GGA-PBEsol gives a two-dimensional structure of MnFeTe2 an average DOS within approximately ±0.2 eV of the Fermi level of 0.616 states/eV per atom, a DOS spin polarization near EF of 51.33 % and a maximum local spin moment of 2.081 Bohr magnetons.
LDA predicts that Zn4P3 (space group R-3m) has an average DOS within approximately ±0.2 eV of the Fermi level of 0.479 states/eV per atom, an elastic stiffness c11 of 105.8 GPa, an elastic stiffness c12 of 80.01 GPa, an elastic stiffness c13 of 77.06 GPa, an elastic stiffness c33 of 115.5 GPa and an elastic stiffness c44 of 27.99 GPa.
GGA-PBE gives L10 VIr (space group P4/mmm) (+1.5% biaxial strain in the (001) plane) an average DOS within approximately ±0.2 eV of the Fermi level of 1.151 states/eV per atom, an average electron speed at the Fermi level of 3.981 10⁵ m/s and an average of the two in-plane principal stresses (tension taken as positive) of 5.040 GPa.
GGA-PBEsol predicts that cubic Laves phase HfNi2 has an average DOS within approximately ±0.2 eV of the Fermi level of 0.646 states/eV per atom, a shear modulus (VRH average) of 93.25 GPa, an E_Hill of 241.7 GPa, an elastic stiffness c44 of 101.3 GPa, a transverse elastic wave velocity in the polycrystal of 2.751 km s⁻¹ and an elastic Debye temperature θD of 386.0 K.
r²SCAN predicts that Nb2PAs (space group P-6m2) has an average DOS within approximately ±0.2 eV of the Fermi level of 0.392 states/eV per atom and an average electron speed at the Fermi level of 3.137 10⁵ m/s.
GGA-PBE gives TaMnB4 (space group R3m) (+2% (0001) biaxial strain) an average DOS within approximately ±0.2 eV of the Fermi level of 0.396 states/eV per atom, a DOS spin polarization near EF of 18.21 % and a maximum local spin moment of 1.550 Bohr magnetons.
GGA-PBE predicts that Ti4ZnPbC2 (space group P-6m2) (remark: doubtful: the average over energy may be far from the value at the Fermi level itself, and can even change the other way) has an average DOS within approximately ±0.2 eV of the Fermi level of 0.489 states/eV per atom.
GGA-PBE gives ZrAg2 (space group I4/mmm) an average DOS within approximately ±0.2 eV of the Fermi level of 0.563 states/eV per atom and an average electron speed at the Fermi level of 2.257 10⁵ m/s.
TPSS predicts that AlW (space group P3m1) has an average DOS within approximately ±0.2 eV of the Fermi level of 0.654 states/eV per atom.
GGA-PBE gives SnSiGe2 (space group P3m1) an average DOS within approximately ±0.2 eV of the Fermi level of 0.086 states/eV per atom.
GGA-PBEsol gives Sn2PbSi (space group Pmm2) (+1.5% uniaxial strain along [010]) an average DOS within approximately ±0.2 eV of the Fermi level of 0.116 states/eV per atom, an energy difference ΔE with respect to the unstrained lattice of 1.254 meV/atom and a uniaxial stress σ (positive in tension) of 0.810 GPa.
WC predicts that HfTa2Nb2C5 (space group R-3m) (-4.5% biaxial strain parallel to (0001), zero out-of-plane strain) has an average DOS within approximately ±0.2 eV of the Fermi level of 0.279 states/eV per atom.
GGA-PBEsol predicts that FeCr3C4 (space group Pmmm) has an average DOS within approximately ±0.2 eV of the Fermi level of 0.799 states/eV per atom, a DOS spin polarization near EF of 1.27 % and a maximum local spin moment of 1.603 Bohr magnetons.
GGA-PBE predicts that TaZrC2 (space group P4/mmm) has an average DOS within approximately ±0.2 eV of the Fermi level of 0.287 states/eV per atom, an average electron speed at the Fermi level of 7.406 10⁵ m/s, a direction-averaged Drude plasma frequency of 6.303 eV, a ħω_p,ab of 6.191 eV, an intraband plasma energy for polarisation parallel to the c axis of 6.522 eV and a direction-averaged resistivity scaling figure of merit (ρ0λ) of 9.950 10⁻¹⁶ Ω m².
optB88-vdW predicts that WSiC2 (space group P6_3mc) (-3% strain applied along the [11-20] axis) has an average DOS within approximately ±0.2 eV of the Fermi level of 0.371 states/eV per atom.
SCAN gives Ir2Pd (space group I4/mmm) (+1.6% (001) biaxial strain) an average DOS within approximately ±0.2 eV of the Fermi level of 1.075 states/eV per atom, an average electron speed at the Fermi level of 4.487 10⁵ m/s, an energy difference ΔE with respect to the unstrained lattice of 10.05 meV/atom and an average of the two in-plane principal stresses (tension taken as positive) of 7.143 GPa.
GGA-PBE gives TiMoN2 (space group P-3m1) (remark: doubtful) an average DOS within approximately ±0.2 eV of the Fermi level of 0.285 states/eV per atom.
r²SCAN predicts that TaTiPd2Si4 (space group Pm) (under 2.5 GPa pressure) has an average DOS within approximately ±0.2 eV of the Fermi level of 0.328 states/eV per atom.
LDA predicts that rock-salt GaAs (space group Fm-3m) has an average DOS within approximately ±0.2 eV of the Fermi level of 0.580 states/eV per atom and an average electron speed at the Fermi level of 9.454 10⁵ m/s.
SCAN gives TiCu (space group P-6m2) an average DOS within approximately ±0.2 eV of the Fermi level of 1.086 states/eV per atom and an average electron speed at the Fermi level of 2.883 10⁵ m/s.
rev-vdW-DF2 predicts that HfSi4C3Ge2 (space group R3m) has an average DOS within approximately ±0.2 eV of the Fermi level of 0.316 states/eV per atom.
GGA-PBE predicts that Pt3IrSi4 (space group Pm) (+3% (001) biaxial strain) has an average DOS within approximately ±0.2 eV of the Fermi level of 0.253 states/eV per atom, an energy difference ΔE with respect to the unstrained lattice of 23.56 meV/atom and an average of the two in-plane principal stresses (tension taken as positive) of 7.938 GPa.
r²SCAN gives B2 TiNi (space group Pm-3m) (at 9 GPa) an average DOS within approximately ±0.2 eV of the Fermi level of 1.207 states/eV per atom and an average electron speed at the Fermi level of 3.770 10⁵ m/s.
GGA-PBEsol gives AgCu4NiSn2 (space group Pm) (+1.6% biaxial strain in the (010) plane, other dimensions held) an average DOS within approximately ±0.2 eV of the Fermi level of 0.352 states/eV per atom, an energy difference ΔE with respect to the unstrained lattice of 5.346 meV/atom and an average of the two in-plane principal stresses (tension taken as positive) of 3.898 GPa.
GGA-PBEsol gives SrRu2SnO6 (space group P4/mmm) (at 8 GPa) an average DOS within approximately ±0.2 eV of the Fermi level of 0.908 states/eV per atom.
LDA predicts that NbMo (space group Cmmm) has an average DOS within approximately ±0.2 eV of the Fermi level of 0.633 states/eV per atom and an average electron speed at the Fermi level of 7.605 10⁵ m/s.
GGA-PBEsol gives EuSrVO4 (space group I4mm) (-2% strain applied along the [100] axis) (remark: doubtful) an average DOS within approximately ±0.2 eV of the Fermi level of 0.768 states/eV per atom and a DOS spin polarization near EF of 90.45 %.
GGA-PBE predicts that Li2NiAs2 (space group Cmcm) has an average DOS within approximately ±0.2 eV of the Fermi level of 0.213 states/eV per atom.
r²SCAN gives a two-dimensional structure of SrHfTe6 (biaxially strained in plane by +4%) an average DOS within approximately ±0.2 eV of the Fermi level of 0.461 states/eV per atom.
PW91 gives Cd3Y2Al3 (space group P-6m2) an average DOS within approximately ±0.2 eV of the Fermi level of 0.567 states/eV per atom.
GGA-PBE predicts that AuGaSeTe (space group P3m1) (under 2 GPa pressure) has an average DOS within approximately ±0.2 eV of the Fermi level of 0.213 states/eV per atom and an average electron speed at the Fermi level of 2.863 10⁵ m/s.
vdW-DF-C09 gives InScAsI (space group P-6m2) (at 1 GPa) an average DOS within approximately ±0.2 eV of the Fermi level of 0.519 states/eV per atom.